DFT results

[r²SCAN+rVV10 on r²SCAN geometries] Cl-exchanged α-quartz SiO2(0001) (9.7 geminal silanols per nm², 6.3 OH→Cl exchanges per nm²), one impact of a neutral 25 eV Ar atom, along the normal, straight-in line passing 1.52 Å from Cl (z = +0.7 Å) and 1.33 Å from O (z = −2.2 Å), z from the top, slab at 0 K, when the projectile feels its largest force (remark: not checked against measurements; one trajectory, not a mean): potential energy change ΔE_pot from the resting slab and far-off projectile = 9.91 eV
[RPBE on r²SCAN geometries] clean (110) surface of molybdenum, one impact of a neutral 25 eV Xe atom, incidence: normal, aim offset: 0.1 Å from the highest Mo, impact parameters: 0.10 Å (Mo, top) and 1.47 Å (Mo, 2.1 Å below top), slab: 0 K, frame: max. force on projectile (remark: not checked against measurements; one trajectory, not a mean): potential energy change ΔE_pot from the resting slab and far-off projectile = 12.59 eV
[RPBE on r²SCAN geometries] bare W(110) plus 7.1 Cl/nm², one impact of a neutral 25 eV Ar atom, incident along the normal, aimed at a point 0.1 Å from the highest atom, which is Cl, on a line that passes 0.08 Å from Cl 1.9 Å above the top and 1.30 Å from W 0.1 Å below the top, slab at 0 K, at the moment of the greatest force on the projectile (remark: not checked against measurements; one trajectory, not a mean): potential energy change ΔE_pot from the resting slab and far-off projectile = 12.68 eV
[PBEsol on r²SCAN geometries] free sheet of graphene, one impact of a neutral 50 eV Ar atom, incident at 55° from the normal, on a line that passes 1.92 Å from C at the top and 1.27 Å from C at the top, slab at 0 K, at the moment of the greatest force on the projectile (remark: not checked against measurements; one trajectory, not a mean): potential energy change ΔE_pot from the resting slab and far-off projectile = 10.10 eV
[r²SCAN+rVV10 on r²SCAN geometries] bare Si(111), with adatoms and rest atoms (2×2), one impact of a neutral 25 eV Ar atom, perpendicular incidence, path 1.28 Å from one Si lying 1.3 Å below the top and 1.35 Å from a second Si lying 1.8 Å below the top, slab temperature 0 K, at the time of largest force on the projectile (remark: not checked against measurements; one trajectory, not a mean): potential energy change ΔE_pot from the resting slab and far-off projectile = 9.65 eV
[r²SCAN+rVV10 on r²SCAN geometries] Cl/Si0.5Ge0.5(100)-(2×1) at a coverage of 1 Cl per dimer atom, one impact of a neutral 25 eV Ne atom, normal incidence at 0 K, aimed 0.1 Å off the highest Si, the path missing an Cl 1.9 Å above the top by 0.64 Å and a top-level Si by 0.10 Å, when the force on the projectile is largest (remark: not checked against measurements; one trajectory, not a mean): potential energy change ΔE_pot from the resting slab and far-off projectile = 13.27 eV
[PBEsol on r²SCAN geometries] bare MgO(100), one impact of a neutral 35 eV Ar atom, incident along the normal, aimed at a point 0.1 Å from the highest Mg atom, on a line that passes 0.10 Å from Mg at the top and 0.09 Å from O 2.1 Å below the top, slab at 0 K, at the moment of the greatest force on the projectile (remark: not checked against measurements; one trajectory, not a mean): potential energy change ΔE_pot from the resting slab and far-off projectile = 14.98 eV
[RPBE on r²SCAN geometries] GaN(0001) covered with ¾ Cl per top-layer Ga, one impact of a neutral 15 eV Ar atom, incidence angle 0° from the normal, aiming point displaced 0.1 Å from the centre of the widest gap between the outermost atoms, closest approach of the incident line 0.89 Å to Ga 0.1 Å down and 0.96 Å to N 0.7 Å down from the top, substrate temperature 0 K, at the moment of largest force on the projectile (remark: not checked against measurements; one trajectory, not a mean): potential energy change ΔE_pot from the resting slab and far-off projectile = 9.15 eV
[r²SCAN+rVV10 on r²SCAN geometries] clean (111) surface of copper, one impact of a neutral 50 eV Ar atom, normal incidence, aim line 1.39 Å off one topmost Cu and 1.43 Å off a second topmost Cu, 0 K, frame of greatest force on the projectile (remark: not checked against measurements; one trajectory, not a mean): potential energy change ΔE_pot from the resting slab and far-off projectile = 21.48 eV
[r²SCAN] rearranged form of amorphous Al2O3 with F, one impact of a neutral 50 eV Ar atom, incident along the normal, on a line that passes 0.41 Å from Al 1.6 Å below the top and 1.94 Å from O 0.8 Å below the top, slab at 0 K, at the moment of the greatest force on the projectile (remark: not checked against measurements; one trajectory, not a mean; a learned potential made the glass): potential energy change ΔE_pot from the resting slab and far-off projectile = 25.43 eV
[PBEsol on r²SCAN geometries] bare TiN(100) surface, one impact of a neutral 25 eV F atom, incident along the normal, aimed at a point 0.1 Å from the highest Ti atom, on a line that passes 0.10 Å from Ti 0.2 Å below the top and 0.10 Å from N 2.2 Å below the top, slab at 0 K, at the moment of the greatest force on the projectile (remark: not checked against measurements; one trajectory, not a mean): potential energy change ΔE_pot from the resting slab and far-off projectile = 18.63 eV
[RPBE on r²SCAN geometries] monolayer of MoS2, one impact of a neutral 5 eV F atom, incident along the normal, aimed at a point 0.1 Å from the highest Mo atom, on a line that passes 1.77 Å from S at the top and 1.80 Å from S at the top, slab at 0 K, at the moment of the greatest force on the projectile (remark: not checked against measurements; one trajectory, not a mean): potential energy change ΔE_pot from the resting slab and far-off projectile = 3.03 eV
[r²SCAN] substrate-free single-layer h-BN, one impact of a neutral 5 eV Cl atom, incident along the normal, aimed at a point 0.1 Å from the highest B atom, on a line that passes 0.10 Å from B at the top and 1.38 Å from N at the top, slab at 0 K, at the moment of the greatest force on the projectile (remark: not checked against measurements; one trajectory, not a mean): potential energy change ΔE_pot from the resting slab and far-off projectile = 3.03 eV
[PBEsol on r²SCAN geometries] β-Si3N4(0001) with 6.0 NH2 and 6.0 NH per nm², one impact of a neutral 25 eV Ar atom, incident along the normal, on a line that passes 1.55 Å from H 0.1 Å above the top and 0.40 Å from H 0.8 Å below the top, slab at 0 K, at the moment of the greatest force on the projectile (remark: not checked against measurements; one trajectory, not a mean): potential energy change ΔE_pot from the resting slab and far-off projectile = 9.96 eV
[r²SCAN] hydroxylated monoclinic HfO2(-111), with 2.3 terminal OH, 2.3 bridging OH and 2.3 H2O per nm², one impact of a neutral 50 eV Ar atom, incident along the normal, aimed at a point 0.1 Å from the highest Hf atom, on a line that passes 1.78 Å from O 1.0 Å below the top and 0.10 Å from Hf 2.1 Å below the top, slab at 0 K, at the moment of the greatest force on the projectile (remark: not checked against measurements; the pseudopotentials make the closest collision's repulsion too high; one trajectory, not a mean): potential energy change ΔE_pot from the resting slab and far-off projectile = 40.55 eV